Calculated properties

reaction Sn(OH)(g) + e⁻ → Sn⁺(g) + OH⁻(g) + e⁻ / CCSD(T)//ωB97X-D3(BJ) (remark: not checked against measurements) / thermochemical threshold energy at 0 K: 9.07 eV
gas-phase ion-pair formation e⁻ + Si(OH)(OEt)3 → Si(OH)(OEt)2⁺ + OEt⁻ + e⁻ / ωB97M-V//ωB97X-D3(BJ) (remark: not checked against measurements) / thermochemical threshold energy at 0 K: 9.73 eV
WCl3⁺ + Cl + 2e⁻ channel in electron ionization of gaseous WCl4 / B2GP-PLYP-D3(BJ)//ωB97X-D3(BJ) (remark: not checked against measurements; a ground state's spin is unsure) / thermochemical threshold energy at 0 K: 12.05 eV
the gas-phase dissociative electron attachment e⁻ + SOBr → SBr⁻ + O / CCSD(T)//ωB97X-D3(BJ) (remark: not checked against measurements) / thermochemical threshold energy at 0 K: 2.04 eV
electron-attachment-induced cleavage of vapor-phase BBr3 into neutral BBr2 and the atomic bromine anion / PBE0-D3(BJ)//ωB97X-D3(BJ) (remark: not checked against measurements) / thermochemical threshold energy at 0 K: 0.93 eV
electron-induced loss of a singly charged iodine cation from gas-phase RhOI2 leaving neutral RhOI and 2 free electrons / ωB97M-V//ωB97X-D3(BJ) (remark: not checked against measurements; includes a large, rough spin-orbit shift) / thermochemical threshold energy at 0 K: 11.96 eV
gas-phase dissociative electron attachment e⁻ + B(SMe)3 → B(SMe)2⁻ + SMe / ωB97M-V//ωB97X-D3(BJ) (remark: not checked against measurements) / thermochemical threshold energy at 0 K: 3.24 eV
electron-impact ion-pair formation from gas-phase CrF5 giving CrF4⁺ and F⁻ / r2SCAN-D4//ωB97X-D3(BJ) (remark: not checked against measurements) / thermochemical threshold energy at 0 K: 10.11 eV
dipolar dissociation (DD) channel e⁻ + Pt(OH)2 → [OH]⁻ + [Pt(OH)]⁺ + e⁻ (gas phase) / CCSD(T)//ωB97X-D3(BJ) (remark: not checked against measurements; a ground state's spin is unsure) / thermochemical threshold energy at 0 K: 11.00 eV
the gas-phase dissociative ionization e⁻ + CF3CH2CHF2 → CF3CH2CHF + F⁺ + 2 e⁻, parent molecule: 1,1,1,3,3-pentafluoropropane / ωB97M-V//ωB97X-D3(BJ) / thermochemical threshold energy at 0 K: 22.54 eV
the gas-phase dissociative electron attachment e⁻ + YCl2(OMe) → YCl2⁻ + OCH3 / r2SCAN-D4//ωB97X-D3(BJ) (remark: not checked against measurements) / thermochemical threshold energy at 0 K: 3.67 eV
gas-phase dissociative electron attachment e⁻ + SeCl(NEtMe) → SeCl + NEtMe⁻ / r2SCAN-D4//ωB97X-D3(BJ) (remark: not checked against measurements) / thermochemical threshold energy at 0 K: 1.67 eV
the gas-phase dissociative electron attachment e⁻ + BHI → BI + H⁻ / B2GP-PLYP-D3(BJ)//ωB97X-D3(BJ) (remark: not checked against measurements) / thermochemical threshold energy at 0 K: 2.47 eV
NO⁺ + O + 2e⁻ channel in electron ionization of gaseous NO2 / PBE0-D3(BJ)//ωB97X-D3(BJ) (remark: not checked against measurements) / thermochemical threshold energy at 0 K: 12.94 eV
gas-phase dissociative ionization e⁻ + GaH2(NHtBu) → GaH2 + NHtBu⁺ (rearranged) + 2 e⁻ / ωB97M-V//ωB97X-D3(BJ) (remark: not checked against measurements) / thermochemical threshold energy at 0 K: 8.61 eV
the gas-phase dissociative electron attachment e⁻ + MoOCl(OH) → MoOCl⁻ + OH / B2GP-PLYP-D3(BJ)//ωB97X-D3(BJ) (remark: not checked against measurements; a ground state's spin is unsure) / thermochemical threshold energy at 0 K: 3.15 eV
gas-phase ion-pair formation e⁻ + Nb(NtBu)F2 → Nb(NtBu)F⁺ + F⁻ + e⁻ / PBE0-D3(BJ)//ωB97X-D3(BJ) (remark: not checked against measurements) / thermochemical threshold energy at 0 K: 9.88 eV
gas-phase dissociative ionization e⁻ + AuMe(CO) → AuMe + CO⁺ + 2 e⁻ / PBE0-D3(BJ)//ωB97X-D3(BJ) (remark: not checked against measurements) / thermochemical threshold energy at 0 K: 15.56 eV
electron-impact ion-pair formation from gas-phase GeH2Cl2 giving GeHCl2⁺ and H⁻ / B2GP-PLYP-D3(BJ)//ωB97X-D3(BJ) (remark: not checked against measurements) / thermochemical threshold energy at 0 K: 10.99 eV
IrOF3⁺ + F + 2e⁻ channel in electron ionization of gaseous IrOF4 / CCSD(T)//ωB97X-D3(BJ) (remark: not checked against measurements; some of this molecule's thresholds have a large triples correction) / thermochemical threshold energy at 0 K: 13.94 eV
gas-phase dissociative ionization e⁻ + Ni(CO)2(py) → Ni(CO)(py)⁺ + CO + 2 e⁻, py: pyridine / r2SCAN-D4//ωB97X-D3(BJ) (remark: not checked against measurements; the double hybrid and the other functionals disagree) / thermochemical threshold energy at 0 K: 8.22 eV
gas-phase ion-pair formation e⁻ + MoCl5(NHMe2) → MoCl5⁻ + HNMe2⁺ + e⁻ / ωB97M-V//ωB97X-D3(BJ) (remark: not checked against measurements) / thermochemical threshold energy at 0 K: 4.98 eV
electron-induced heterolytic dissociation ZrCl4(PH3) → ZrCl4⁻ + PH3⁺ in the gas phase / B2GP-PLYP-D3(BJ)//ωB97X-D3(BJ) (remark: not checked against measurements) / thermochemical threshold energy at 0 K: 8.67 eV
the gas-phase ion-pair formation e⁻ + SnMe3(O2CH) → SnMe2(O2CH)⁺ + CH3⁻ + e⁻ / B2GP-PLYP-D3(BJ)//ωB97X-D3(BJ) (remark: not checked against measurements) / thermochemical threshold energy at 0 K: 9.12 eV
gas-phase dissociative ionization e⁻ + BHMe2 → BMe2⁺ + H + 2 e⁻ / B2GP-PLYP-D3(BJ)//ωB97X-D3(BJ) (remark: not checked against measurements) / thermochemical threshold energy at 0 K: 10.34 eV
reaction SF5(g) + e⁻ → SF4⁻(g) + F(g) / B2GP-PLYP-D3(BJ)//ωB97X-D3(BJ) (remark: not checked against measurements) / thermochemical threshold energy at 0 K: -0.05 eV
the gas-phase dissociative electron attachment e⁻ + NiO(OH) → Ni(OH)⁻ + O / ωB97M-V//ωB97X-D3(BJ) (remark: not checked against measurements; a ground state's spin is unsure) / thermochemical threshold energy at 0 K: 2.71 eV
the gas-phase dissociative ionization e⁻ + ZrCp(NMe2)3 → ZrCp(NMe2)2 + NMe2⁺ + 2 e⁻ / ωB97M-V//ωB97X-D3(BJ) (remark: not checked against measurements; a ground state's spin is unsure; the ion is taken intact, though it has a lower isomer) / thermochemical threshold energy at 0 K: 12.36 eV
gas-phase dissociative electron attachment e⁻ + SnH2(iPr) → SnH(iPr) + H⁻ / r2SCAN-D4//ωB97X-D3(BJ) (remark: not checked against measurements) / thermochemical threshold energy at 0 K: 1.47 eV
the gas-phase dissociative ionization e⁻ + SeHPh → SeH⁺ + Ph + 2 e⁻ / ωB97M-V//ωB97X-D3(BJ) (remark: not checked against measurements) / thermochemical threshold energy at 0 K: 12.91 eV
HfCl2⁺ + O + 2e⁻ channel in electron ionization of gaseous HfOCl2 / ωB97M-V//ωB97X-D3(BJ) (remark: not checked against measurements) / thermochemical threshold energy at 0 K: 14.74 eV
the gas-phase dissociative ionization e⁻ + AlMe(SiMe3) → AlMe + SiMe3⁺ + 2 e⁻ / B2GP-PLYP-D3(BJ)//ωB97X-D3(BJ) (remark: not checked against measurements) / thermochemical threshold energy at 0 K: 7.59 eV